Simulation summary

Task: estimate the SCAN result for neutral O in an interstitial position in Ga<sub>4</sub>Al<sub>3</sub>As<sub>7</sub> in C2 (28-atom cell).
Answer: theoretical maximum gap around the Fermi energy 1.221 eV and theoretical ε(lowest unoccupied) − ε(highest occupied) 1.221 eV

Task: estimate the SCAN+rVV10 result for Cd replacing Ag (next to 8 Ag and 4 Au) in Au<sub>2</sub>Ag<sub>3</sub> in I4/mmm (1 in 15) (remark: doubtful: it includes the strain energy of another functional's geometry).
Answer: substitutional energy -0.29 eV

Task: estimate the HSE06 result for a (100) slab of Pd<sub>5</sub>Zn<sub>2</sub>Al in I4/mmm (6.0 Å film).
Answer: theoretical E<sub>gap</sub> 0.00 eV

Q: What does PBE0 give for Cs2Au2SnS4 in Fddd?
A: The theoretical maximum gap around the Fermi energy is 3.795 eV and the theoretical ε(lowest unoccupied) − ε(highest occupied) is 3.795 eV.

Q: What does HSE12s give for a (10-10) slab of La<sub>3</sub>Ir<sub>2</sub>PtSn<sub>3</sub> in P-62m (13.0 Å film)?
A: The density of states within about 0.2 eV of the Fermi energy is 0.437 states/eV per atom.

Task: estimate the r²SCAN result for Sr<sub>2</sub>CN<sub>2</sub>F<sub>2</sub> in P-3m1.
Answer: enthalpy of formation -2.39 eV per atom

Task: estimate the HSE06 result for Mg<sub>2</sub>ZnNiO<sub>4</sub> in Cmmm (remark: not the ground state).
Answer: theoretical density 5.254 g/cm^3, average distance from each atom to its closest neighbor 2.099 Å, unit-cell parameter a 5.962 Å, cell length b 8.413 Å, c 2.983 Å and average distance d<sub>avg</sub> from Mg to the 6 nearest atoms 2.107 Å

Q: What does r²SCAN give for a (10-10) slab of Hg<sub>2</sub>NbF<sub>6</sub> in P-31m (8.7 Å film)?
A: The work function Φ is 6.52 eV.

Q: What does r²SCAN give for YPS in Pnma?
A: The unit-cell parameter a is 5.377 Å, the cell length b is 5.336 Å and the c is 16.75 Å.

Task: estimate the SCAN+rVV10 result for a neutral W vacancy in WZn<sub>6</sub> in Fm-3m (28-atom cell).
Answer: density of states within about 0.4 eV of the Fermi energy 0.278 states/eV per atom

Task: estimate the HSE06 result for Ta substituting for Zr (8-fold site) in Zr5Pb3Te in P63/mcm (1 in 20).
Answer: substitutional energy 1.55 eV

Q: What does r²SCAN give for a (100) slab of SrPdAgSi<sub>2</sub> in I-4m2 (4.3 Å film)?
A: The work function Φ is 3.30 eV.

Task: estimate the HSE06 result for Zn replacing Cu in CaY<sub>2</sub>Cu in P4/mmm (1 in 8).
Answer: density of states within about 0.4 eV of the Fermi energy 0.766 states/eV per atom

Q: What does HSE06 give for Li replacing In in inverse perovskite Sc<sub>3</sub>InN (1 in 8)?
A: The density of states within about 0.4 eV of the Fermi energy is 0.355 states/eV per atom.

Q: What does PET-MAD-S 1.6+D3(BJ) (machine-learned potential) give for the (10-10) surface of Sr2NH in R-3m (6.5 Å film)?
A: The specific surface energy is 1.25 J m⁻².

Task: estimate the SevenNet-l3i5+D3(BJ) (machine-learned potential) result for a neutral O vacancy (next to 2 Zn) in CdZnO<sub>2</sub> in Cmmm (32-atom cell, from the pure elements).
Answer: defect formation enthalpy ΔH<sub>f</sub> 3.30 eV

Task: estimate the HSE06 result for a (100) slab of RbLiWO<sub>4</sub> in I-4 (8.6 Å film).
Answer: theoretical E<sub>gap</sub> 5.77 eV

Task: estimate the r²SCAN result for a (100) slab of TaRuO<sub>4</sub> in I4<sub>1</sub>md (10.2 Å film).
Answer: magnetization M 0.17 μB per atom

Task: estimate the GGA-PBEsol result for a neutral Cu-on-Ga antisite (3-fold site) in Zr<sub>2</sub>Cu<sub>2</sub>Ga<sub>3</sub> in P2<sub>1</sub>/m (28-atom cell, from the pure elements).
Answer: defect formation enthalpy ΔH<sub>f</sub> 1.24 eV

Q: What does HSE06 give for a (100) film of Ta3V2C5 (about 9 Å thick ({211} on the underlying cubic axes), with W for the outermost Ta)?
A: The density of states within about 0.2 eV of the Fermi energy is 0.303 states/eV per atom.

Q: What does TASK give for rock-salt InAs?
A: The density of states within about 0.4 eV of the Fermi energy is 0.464 states/eV per atom.

Task: estimate the r²SCAN result for Li replacing Ag (site 1 of 2) in Ag<sub>4</sub>Al<sub>5</sub> in P-1 (1 in 16).
Answer: density of states within about 0.4 eV of the Fermi energy 0.316 states/eV per atom

Q: What does optPBE-vdW give for the (001) surface of TaPd2 in I4/mmm (4.2 Å film)?
A: The work function Φ is 5.20 eV.

Task: estimate the GGA-PBEsol result for a (100) slab of KNaGdTaO<sub>5</sub> in P4/nmm (8.5 Å film).
Answer: largest atomic spin magnetic moment 6.879 Bohr magnetons

Task: estimate the r²SCAN result for MgRh<sub>2</sub>NiC in P4/mmm (remark: doubtful: the average over energy may be far from the value at the Fermi level itself, and can even change the other way).
Answer: density of states within about 0.4 eV of the Fermi energy 0.374 states/eV per atom

Task: estimate the LDA result for the (001) surface of LaPb in I41/amd (16.6 Å film).
Answer: work function Φ 3.20 eV

Q: What does HSE06 give for a (10-10) slab of Ca<sub>2</sub>CdO<sub>3</sub> in P-3m1 (5.9 Å film)?
A: The average distance from each atom to its closest neighbor is 2.172 Å, the slab thickness between the outermost nuclei is 5.424 Å and the minimum distance between any two atoms is 2.119 Å.

Q: What does rVV10 give for a neutral S vacancy (site 4 of 4) in TaNb<sub>2</sub>MoS<sub>8</sub> in P-6m2 (48-atom cell)?
A: The density of states within about 0.4 eV of the Fermi energy is 0.459 states/eV per atom, the electron spin polarization in an energy window around E<sub>F</sub> is -3.63 %, the total spin moment per cell is 2.6 Bohr magnetons and the largest atomic spin magnetic moment is 0.184 Bohr magnetons.

Q: What does WC give for Sb replacing Pb (site 1 of 2) in MgPb<sub>4</sub>S<sub>5</sub> in C2/m (1 in 12) (remark: doubtful: it includes the strain energy of another functional's geometry)?
A: The substitutional energy is 1.28 eV.

Q: What does PBEsol+DMFT give for a Co substitutional in fcc Fe in Fm-3m (3.7% Co)?
A: The largest lasting magnetic moment of any d shell in the paramagnetic regime is 1.648 Bohr magnetons and the maximum equal-time d-shell moment is 2.355 Bohr magnetons.

Q: What does HSE06 give for a neutral Nb vacancy (site 1 of 2) in Nb<sub>6</sub>C<sub>3</sub>N in R3 (40-atom cell)?
A: The density of states within about 0.4 eV of the Fermi energy is 0.364 states/eV per atom.

Q: What does HSE06 give for Ti4Rh4AsP3 in P-43m?
A: The G<sub>H</sub> is 68.97 GPa, the polycrystalline Young's modulus (Hill) is 184.8 GPa, the E<sub>mix</sub> (ref. TiRhAs and TiRhP, both F-43m) is 4.184 meV per atom, the Poisson's ratio (Hill) is 0.339, the longitudinal sound speed in the polycrystalline material is 6.450 km s⁻¹ and the transverse sound velocity v<sub>t</sub> of the polycrystalline aggregate is 3.181 km s⁻¹.